Calculated properties

Calculations on TiHf$_2$VO$_8$ (space group C222, #21) ((100)-plane biaxial strain: -2%) with r²SCAN yield a near-E$_F$ spin polarization of 98.33 %, a largest local magnetic moment (spin contribution) of 0.870 μ_B and a mean in-plane normal stress in the tension-positive convention of -3.567 GPa. Calculations on Mn$_5$PdCo$_6$ (space group Cmmm, #65) with r²SCAN yield a near-E$_F$ spin polarization of -8.18 % and a largest local magnetic moment (spin contribution) of 3.396 μ_B. With GGA-PBEsol, we obtain for HfFe2Al (space group Pm-3m) (remark: doubtful) a near-E$_F$ spin polarization of -16.31 %. With vdW-DF, we obtain for TiNb$_2$Mn$_3$ (space group P4/mmm, #123) (uniaxial strain ∥ [001]: +3.6%) a near-E$_F$ spin polarization of -14.59 % and a largest local magnetic moment (spin contribution) of 0.167 μ_B.